First-principles data

When AgMgSn2Te4 [P2/m] is calculated with r2SCAN+rVV10, the Ag 4d partial density of states at the Fermi level per eV per Ag atom is 0.066, the Sn 5s partial density of states at the Fermi level per eV per Sn atom is 0.16, the Sn 5p partial density of states at the Fermi level per eV per Sn atom is 0.054, the Te 5s partial density of states at the Fermi level per eV per Te atom is 0.007 and the Te 5p partial density of states at the Fermi level per eV per Te atom is 0.24. When InAlCl$_6$ [C2] is calculated with r2SCAN+rVV10, the m$_{dh}$* is 4.2 mₑ, the effective density of states at the valence band edge at 300 K is 2.2e+20 cm^-3 and the energy separation ΔE to the next valence band is 0.04 eV. When InAgTlCl6 [C2] is calculated with r2SCAN+rVV10, the ΔE to next VB (same spin) is 0.13 eV. We ran r2SCAN+rVV10 on C$_{10}$H$_{11}$NO$_2$ [P2$_1$] and found that its number of electrons in occupied 2p states per C atom is 2.7, its centre of gravity of the occupied C 2p states with respect to the top of the valence band is -4.97 eV, its number of electrons in occupied 1s states per H atom is 0.7, its centre of gravity of the occupied H 1s states with respect to the top of the valence band is -5.05 eV, its number of electrons in occupied 2p states per O atom is 4.5 and its centre of gravity of the occupied O 2p states with respect to the top of the valence band is -3.80 eV. When Bi2CoTiO6 [R3] is calculated with r2SCAN+U, the bulk elastic modulus is 103 GPa. We ran DFT-r2SCAN on ZrAl$_2$Ge$_2$ [Cmcm] and found that its Drude plasma frequency is 4.73 eV, its Fermi-surface rms average of v$_F$ is 5.86 ×10⁵ m/s, its λ × ρ$_0$ is 13.8 ×10⁻¹⁶ Ω m², its min. plasma freq. is 3.24 eV, its maximum Drude plasma frequency is 5.36 eV and its product of bulk resistivity and mean free path (ρ$_{0λ}$) along the optimal axis is 11.0 ×10⁻¹⁶ Ω m². When Hf$_2$Ni$_3$Sn$_2$ [R3m] is calculated with DFT-r2SCAN, the number of electrons in occupied 5d states per Hf atom is 3.2, the band center ε_5d − E$_F$ of occupied Hf states is -2.89 eV, the number of electrons in occupied 3d states per Ni atom is 8.9, the band center ε_3d − E$_F$ of occupied Ni states is -2.27 eV, the number of electrons in occupied 5s states per Sn atom is 1.3 and the band center ε_5s − E$_F$ of occupied Sn states is -8.64 eV. We ran DFT-r2SCAN on LiU$_2$PuS$_4$ [P2/m] and found that its D(E$_F$) is 0.40 per eV per atom. When Bi2IrSc6 [P-62m] is calculated with DFT-r2SCAN, the D(E$_F$) is 0.59 per eV per atom. When La$_3$Cu$_2$Sn$_4$ [C2/m] is calculated with DFT-r2SCAN, the Cu–Sn nearest-neighbor distance is 2.53 Å, the La–Cu nearest-neighbor distance is 3.25 Å and the La–Sn nearest-neighbor distance is 3.38 Å. When TaPdAu$_4$ [C2/m] is calculated with DFT-r2SCAN, the Im ε$_{inter}$ at ħω = 0.5 eV is 48, the Im ε$_{inter}$ at ħω = 0.75 eV is 33, the Im ε$_{inter}$ at ħω = 1 eV is 25, the Im ε$_{inter}$ at ħω = 1.25 eV is 23, the Im ε$_{inter}$ at ħω = 1.5 eV is 25 and the Im ε$_{inter}$ at ħω = 2 eV is 19. We ran DFT-r2SCAN on PuSe$_2$ [P4/nmm] and found that its D(E$_F$) is 0.62 per eV per atom. We ran DFT-r2SCAN on AgScHfS$_4$ [Imma] and found that its average Bader volume per Ag atom is 21.9 Å3, its average Bader volume per Sc atom is 10.2 Å3, its average Bader volume per Hf atom is 12.3 Å3 and its average Bader volume per S atom is 27.2 Å3. When SrMg$_4$In [Pmma] is calculated with DFT-r2SCAN, the formation energy is -0.15 eV per atom. We ran DFT-HSE06 on RbAgAl$_2$Cl$_8$ [P$\bar{3}$] and found that its computed minimum direct band gap is 5.45 eV and its computed electronic band gap E$_g$ with SOC included is 5.31 eV. When Zr$_3$Ti$_3$Au$_2$ [Pmm2] is calculated with DFT-r2SCAN, the average Bader volume per Zr atom is 17.0 Å3, the average Bader volume per Ti atom is 13.9 Å3 and the average Bader volume per Au atom is 28.9 Å3.